DFT results

rhombohedral Ba1 O6 Se2 Sr1 in No. 148; HSE06; calculated band gap: 5.7 eV
tetragonal strontium tin selenide SrSnSe2 in No. 123; r2SCAN+rVV10; states at Fermi level with spin-orbit coupling: 0.001 per eV per atom
rhombohedral lanthanum magnesium tin oxide La2MgSnO6 in No. 148; r2SCAN; nearest neighbours (Sn–O): 2.05 Å; nearest neighbours (Mg–O): 2.07 Å; nearest neighbours (La–O): 2.38 Å
C12H24Cl2CuN4O18Sr2 in P-1; r2SCAN+rVV10; bulk over shear modulus: 2.31; longitudinal sound speed: 4.07 km/s; transverse sound speed: 2.13 km/s; mean sound speed: 2.39 km/s; Debye temperature: 329 K; minimum lattice thermal conductivity: 0.99 W/(m K)
trigonal As1 Se2 Y3 in No. 164; r2SCAN; states at the Fermi level per eV per atom of its element (Y 4d): 0.68; states at the Fermi level per eV per atom of its element (As 4s): 0.004; states at the Fermi level per eV per atom of its element (As 4p): 0.084; states at the Fermi level per eV per atom of its element (Se 4p): 0.075
orthorhombic barium digermanide in No. 62; r2SCAN; bulk modulus: 32 GPa
rhombohedral LaY2Pd2Al7 intermetallic in No. 166; r2SCAN; field gradient Vzz (La): 13.1 ×10²¹ V/m²; field gradient's asymmetry (La): 0.00; quadrupole coupling size (La): 65.1 MHz; highest NQR line (La): 14.0 MHz; field gradient Vzz (Y): -0.14 ×10²¹ V/m²; field gradient's asymmetry (Y): 0.00
rhombohedral potassium indium neptunium selenide K4InNp3Se8 in No. 166; r2SCAN+rVV10; electrons per atom (filled shells, K 3p): 6.0; band centre from the Fermi level (filled shells, K 3p): -14.30 eV; electrons per atom (filled shells, In 5s): 1.0; band centre from the Fermi level (filled shells, In 5s): -6.04 eV; electrons per atom (filled shells, In 5p): 1.5; electrons per atom (filled shells, Np 6d): 1.9
CaIrVO6 in C2/c; r2SCAN; nearest neighbours (V–O): 1.80 Å; nearest neighbours (Ir–O): 1.89 Å; nearest neighbours (Ca–O): 2.35 Å
tetragonal barium palladium tin sulfide BaPd2SnS4 in No. 121; r2SCAN; bulk modulus: 65 GPa
monoclinic cesium titanium bromide CsTiBr3 in No. 12; r2SCAN+U+rVV10; mean Bader basin volume (Cs): 38.4 Å³; mean Bader basin volume (Ti): 12.4 Å³; mean Bader basin volume (Br): 36.8 Å³
monoclinic Ag4Au2Bi3 intermetallic in No. 12; r2SCAN; formation energy: 0.1 eV/atom